- ThB$_{12}$(331) slab in Fm$\bar{3}$m: r2SCAN+rVV10 specific surface energy 3.09 J m-2
- NiPdTe(100) slab in Pnma, no spin: r²SCAN specific surface energy 0.81 J m-2
- Ag$_{2}$InGaO$_{4}$(010) slab in C2/m: r²SCAN specific surface energy 0.95 J m-2
- BaSrTi$_{2}$O$_{6}$(103) slab in I4mm: r²SCAN specific surface energy 1.18 J m-2
- Ta$_{2}$Be$_{3}$(101) slab in Cmcm: r²SCAN specific surface energy 3.20 J m-2
- Zr$_{6}$Mn$_{7}$(112) slab in C2/m: r²SCAN specific surface energy 1.88 J m-2
- Sb$_{8}$Te$_{3}$(0001) slab in R$\bar{3}$m: r2SCAN+D4 specific surface energy 0.18 J m-2
- YRu$_{3}$Si$_{2}$(11$\bar{2}$1) slab in P6/mmm: r²SCAN specific surface energy 1.89 J m-2
- BaCdSe2 in Pnma, (001) surface: r2SCAN+rVV10 specific surface energy 0.64 J m-2
- Ti$_{4}$Ni$_{4}$Si$_{7}$(100) slab in I4/mmm, no spin: r²SCAN specific surface energy 1.98 J m-2
- Er2CuGe6 in Amm2, (001) surface: r²SCAN specific surface energy 1.12 J m-2
- CaBiTaO$_{5}$(11$\bar{1}$) slab in P2$_{1}$/c: r²SCAN specific surface energy 0.81 J m-2
- Y$_{8}$FeNi$_{7}$Bi$_{8}$(110) slab in F$\bar{4}$3m: r²SCAN specific surface energy 1.15 J m-2
- Cu$_{2}$HgGeSeS$_{3}$(010) slab in Cm: r²SCAN specific surface energy 0.47 J m-2
- MgSnAsP(001) slab in I2$_{1}$2$_{1}$2$_{1}$: r2SCAN+rVV10 specific surface energy 0.88 J m-2
- Cd$_{15}$Be$_{8}$TaO$_{24}$(13$\bar{1}$) slab in P1: r²SCAN specific surface energy 0.76 J m-2
- Mg7Au2In in I4/mmm, (116) surface: r²SCAN specific surface energy 0.81 J m-2
- YIr2In7 in I4/mmm, (118) surface: r2SCAN+rVV10 specific surface energy 1.22 J m-2
- ThBe2 in P6/mmm, (10-11) surface: r2SCAN+rVV10 specific surface energy 1.13 J m-2
- ZrW$_{2}$(311) slab in Fd$\bar{3}$m: r²SCAN specific surface energy 3.11 J m-2
- PbLa2S4 in I-42d, (110) surface: r2SCAN+rVV10 specific surface energy 0.82 J m-2
- Zr5CuBi3 in P63/mcm, (10-10) surface: r2SCAN+rVV10 specific surface energy 1.27 J m-2
- Ca$_{7}$Ir$_{16}$NbO$_{48}$(111) slab in C2/m: r²SCAN specific surface energy 0.99 J m-2
- Tb$_{2}$PtAl$_{4}$Si$_{2}$(101) slab in I4/mmm: r²SCAN specific surface energy 1.28 J m-2
- Hf$_{2}$Mn$_{3}$Ir(10$\bar{1}$1) slab in P6$_{3}$/mmc: r²SCAN specific surface energy 2.33 J m-2
- Bi$_{3}$VO$_{7}$(01$\bar{2}$) slab in P$\bar{1}$: r²SCAN specific surface energy 0.46 J m-2
- Mg$_{2}$Pt$_{3}$Sn$_{2}$(01$\bar{1}$5) slab in R3m: r²SCAN specific surface energy 0.91 J m-2
- BaHf7RuO16 in P1, (2-12) surface: r²SCAN (remark: may be polar) specific surface energy 1.01 J m-2
- Hf$_{6}$Os$_{7}$Al$_{16}$(210) slab in Fm$\bar{3}$m: r²SCAN specific surface energy 2.14 J m-2
- Zr$_{3}$TiGe$_{4}$O$_{12}$(021) slab in Pm: r²SCAN specific surface energy 0.61 J m-2
- YNiZn(102) slab in Pnma, no spin: r²SCAN specific surface energy 1.40 J m-2
- Nb2C in P-3m1, (01-13) surface: r2SCAN+rVV10 specific surface energy 3.09 J m-2